DFT results

Compound  Space group  Functional  Result  experiment
YTiCu6  Pmm2  r2SCAN meta-GGA  ρ<sub>calc</sub> 7.491 g cm⁻³; mean distance to the closest neighbouring atom 2.537 Å; unit-cell parameter a 4.288 Å; b 5.842 Å; unit cell dimension c 4.585 Å; mean interatomic distance between copper and its 12 nearest neighbouring atoms 2.737 Å  -
La3LuCr4C2Si4  Amm2  r2SCAN meta-GGA  ρ<sub>calc</sub> 6.234 g cm⁻³; mean distance to the closest neighbouring atom 2.279 Å; unit-cell parameter a 5.626 Å; b 5.630 Å; unit cell dimension c 15.74 Å; avg. NN distance (La) 2.578 Å  -
Mg<sub>2</sub>TeS  Cm  HSE06 hybrid DFT  ρ<sub>calc</sub> 3.128 g cm⁻³; mean distance to the closest neighbouring atom 2.546 Å; unit-cell parameter a 15.72 Å; b 4.308 Å; unit cell dimension c 7.408 Å; lattice parameter β (conventional cell) 118.2 deg  -
Mg<sub>2</sub>Zn<sub>2</sub>Sn<sub>3</sub>HgTe<sub>8</sub>  C2  DFT (PBEsol)  ρ<sub>calc</sub> 5.069 g cm⁻³; mean distance to the closest neighbouring atom 2.754 Å; unit-cell parameter a 9.204 Å; b 13.61 Å; unit cell dimension c 9.192 Å; lattice parameter β (conventional cell) 90.01 deg  -
Hg<sub>6</sub>Te<sub>5</sub>Se  Pm  r2SCAN meta-GGA  ρ<sub>calc</sub> 7.681 g cm⁻³; mean distance to the closest neighbouring atom 2.789 Å; unit-cell parameter a 7.964 Å; b 4.608 Å; unit cell dimension c 11.62 Å; lattice parameter β (conventional cell) 103.3 deg  -
Fe<sub>4</sub>Ir<sub>4</sub>Mn<sub>4</sub>AlGa<sub>3</sub>  P-43m  DFT (PBEsol)  ρ<sub>calc</sub> 11.68 g cm⁻³; mean distance to the closest neighbouring atom 2.549 Å; unit-cell parameter a 5.906 Å; mean interatomic distance between gallium and its 8 nearest neighbouring atoms 2.558 Å; mean interatomic distance between aluminum and its 8 nearest neighbouring atoms 2.554 Å  -
Ag<sub>2</sub>Pd<sub>4</sub>Al  P1  r2SCAN meta-GGA  ρ<sub>calc</sub> 10.32 g cm⁻³; mean distance to the closest neighbouring atom 2.712 Å; unit-cell parameter a 4.767 Å; b 4.848 Å; unit cell dimension c 4.877 Å; mean interatomic distance between silver and its 12 nearest neighbouring atoms 2.799 Å  -
Ba<sub>3</sub>Hf<sub>3</sub>AsP<sub>5</sub>  Cm  r2SCAN meta-GGA  ρ<sub>calc</sub> 6.541 g cm⁻³; mean distance to the closest neighbouring atom 2.799 Å; unit-cell parameter a 6.900 Å; b 11.95 Å; unit cell dimension c 7.604 Å; lattice parameter β (conventional cell) 107.6 deg  -
Ag$_{4}$Ga$_{4}$SSe$_{6}$Te  P1  r2SCAN meta-GGA  ρ<sub>calc</sub> 5.445 g cm⁻³; mean distance to the closest neighbouring atom 2.408 Å; unit-cell parameter a 7.186 Å; b 7.247 Å; unit cell dimension c 8.334 Å; mean interatomic distance between sulfur and its 4 nearest neighbouring atoms 2.396 Å  -
CrMoRu<sub>6</sub>Al<sub>4</sub>  Amm2  r2SCAN meta-GGA  ρ<sub>calc</sub> 8.827 g cm⁻³; mean distance to the closest neighbouring atom 2.579 Å; unit-cell parameter a 6.029 Å; b 4.242 Å; unit cell dimension c 12.69 Å; mean interatomic distance between chromium and its 8 nearest neighbouring atoms 2.599 Å  -
Cr<sub>2</sub>Pd<sub>2</sub>AgAu<sub>3</sub>  Fmmm  r2SCAN meta-GGA  ρ<sub>calc</sub> 13.04 g cm⁻³; mean distance to the closest neighbouring atom 2.830 Å; unit-cell parameter a 7.935 Å; b 8.074 Å; unit cell dimension c 8.075 Å; mean interatomic distance between gold and its 12 nearest neighbouring atoms 2.838 Å  -
La8Bi2Sb3AsTe2  P-1  r2SCAN meta-GGA  ρ<sub>calc</sub> 6.659 g cm⁻³; mean distance to the closest neighbouring atom 3.214 Å; unit-cell parameter a 9.216 Å; b 9.220 Å; unit cell dimension c 9.224 Å; mean interatomic distance between arsenic and its 6 nearest neighbouring atoms 3.146 Å  -
Li<sub>5</sub>CuSb<sub>2</sub>S<sub>8</sub>  P1  DFT (PBEsol)  ρ<sub>calc</sub> 2.954 g cm⁻³; mean distance to the closest neighbouring atom 2.342 Å; unit-cell parameter a 6.345 Å; b 6.712 Å; unit cell dimension c 7.895 Å; mean interatomic distance between copper and its 4 nearest neighbouring atoms 2.272 Å  -
FeCoNi<sub>3</sub>Pt<sub>3</sub>  C2/m  r2SCAN meta-GGA  ρ<sub>calc</sub> 14.13 g cm⁻³; mean distance to the closest neighbouring atom 2.605 Å; unit-cell parameter a 7.169 Å; b 7.573 Å; unit cell dimension c 5.210 Å; lattice parameter β (conventional cell) 133.3 deg  -
Cu<sub>2</sub>VSe<sub>3</sub>S  Cm  r2SCAN+D3(BJ)  ρ<sub>calc</sub> 4.790 g cm⁻³; mean distance to the closest neighbouring atom 2.245 Å; unit-cell parameter a 7.795 Å; b 7.668 Å; unit cell dimension c 5.188 Å; lattice parameter β (conventional cell) 92.03 deg  -
Pb<sub>4</sub>CdSeS<sub>2</sub>Te<sub>2</sub>  C2/m  HSE06 hybrid DFT  ρ<sub>calc</sub> 7.721 g cm⁻³; mean distance to the closest neighbouring atom 2.965 Å; unit-cell parameter a 35.51 Å; b 4.333 Å; unit cell dimension c 7.508 Å; lattice parameter β (conventional cell) 94.14 deg  -
Ni2SiGe  P21  r2SCAN meta-GGA  ρ<sub>calc</sub> 7.572 g cm⁻³; mean distance to the closest neighbouring atom 2.355 Å; mean interatomic distance between silicon and its 7 nearest neighbouring atoms 2.433 Å; mean interatomic distance between germanium and its 7 nearest neighbouring atoms 2.472 Å  -
Ta  Fd-3m  r2SCAN meta-GGA  ρ<sub>calc</sub> 16.18 g cm⁻³; mean distance to the closest neighbouring atom 2.856 Å; unit-cell parameter a 7.638 Å; mean interatomic distance between tantalum and its 6 nearest neighbouring atoms 2.856 Å  Ta (Im-3m): density = 16.6 g/cm³ (bulk)
CaZn<sub>3</sub>RuO<sub>6</sub>  R-3c  r2SCAN meta-GGA  ρ<sub>calc</sub> 5.413 g cm⁻³; mean distance to the closest neighbouring atom 1.965 Å; unit-cell parameter a 9.115 Å; unit cell dimension c 11.09 Å; mean interatomic distance between calcium and its 6 nearest neighbouring atoms 2.354 Å; mean interatomic distance between zinc and its 6 nearest neighbouring atoms 2.317 Å  -
SrPb<sub>4</sub>Se<sub>2</sub>S<sub>3</sub>  Immm  HSE06 hybrid DFT  ρ<sub>calc</sub> 6.954 g cm⁻³; mean distance to the closest neighbouring atom 3.008 Å; unit-cell parameter a 4.294 Å; b 6.060 Å; unit cell dimension c 21.48 Å; mean interatomic distance between selenium and its 6 nearest neighbouring atoms 3.063 Å  -
Ir<sub>6</sub>Sn<sub>2</sub>GeB<sub>6</sub>  Fmmm  r2SCAN meta-GGA  ρ<sub>calc</sub> 13.46 g cm⁻³; mean distance to the closest neighbouring atom 2.274 Å; unit-cell parameter a 4.575 Å; b 11.93 Å; unit cell dimension c 13.82 Å; mean interatomic distance between germanium and its 8 nearest neighbouring atoms 2.728 Å  -
Cd<sub>3</sub>SnPb<sub>2</sub>As<sub>3</sub>Sb<sub>3</sub>  Cm  r2SCAN meta-GGA  ρ<sub>calc</sub> 6.210 g cm⁻³; mean distance to the closest neighbouring atom 2.692 Å; unit-cell parameter a 7.811 Å; b 13.55 Å; unit cell dimension c 7.829 Å; lattice parameter β (conventional cell) 109.6 deg  -
Nb3VO10  Pm  HSE06+D3  ρ<sub>calc</sub> 4.362 g cm⁻³; mean distance to the closest neighbouring atom 1.796 Å; unit-cell parameter a 3.965 Å; b 3.742 Å; unit cell dimension c 12.56 Å; lattice parameter β (conventional cell) 90.08 deg  -
Ce<sub>2</sub>TeSeCl<sub>2</sub>  P4mm  DFT (PBEsol)  ρ<sub>calc</sub> 6.218 g cm⁻³; mean distance to the closest neighbouring atom 2.981 Å; mean interatomic distance between tellurium and its 13 nearest neighbouring atoms 3.490 Å; mean interatomic distance between selenium and its 13 nearest neighbouring atoms 3.480 Å  -